When CuScGaC2 (P-4m2) is calculated with SevenNet-0 (machine-learned potential), the lowest optical phonon frequency at Γ (imaginary shown as negative) is 80.76 1/cm.
When ordered Ge2.5Si0.5N4 (R-3m) ((0001) plane strained biaxially by +3%) is calculated with PBEsol, the E_strained − E_unstrained is 30.82 meV atom⁻¹ and the direction-averaged in-plane stress σip (positive for tension) is 16.26 GPa.
When ordered ZrSi0.5Ge0.5 (Pmmm) (at the lattice parameters of Ti2SiGe) is calculated with PBEsol (remark: doubtful), the N(EF) is 0.355 states/eV per atom.
We ran SevenNet-0 (machine-learned potential) on Sc2CO (P-6m2) and found that its lowest optical phonon frequency at Γ (imaginary shown as negative) is 200.5 1/cm.